Calculated properties

At the r²SCAN level, Mg7In4Sn in P-3m1 shows a mean Bader basin volume (Mg) of 13.0 Å³, a mean Bader basin volume (In) of 37.9 Å³ and a mean Bader basin volume (Sn) of 37.8 Å³.
According to r2SCAN+rVV10, TlInBr4 in P2/c has a mean Bader basin volume (Tl) of 31.7 Å³, a mean Bader basin volume (In) of 18.9 Å³ and a mean Bader basin volume (Br) of 39.7 Å³.
At the r²SCAN level, Cr$_2$CoNi$_3$ in P2/c, No. 13 shows a mean Bader basin volume (Cr) of 10.3 Å³, a mean Bader basin volume (Co) of 11.7 Å³ and a mean Bader basin volume (Ni) of 11.9 Å³.
According to r2SCAN+rVV10, BiSbTe$_3$ in P2/m, No. 10 has a mean Bader basin volume (Bi) of 27.0 Å³, a mean Bader basin volume (Sb) of 26.0 Å³ and a mean Bader basin volume (Te) of 39.0 Å³.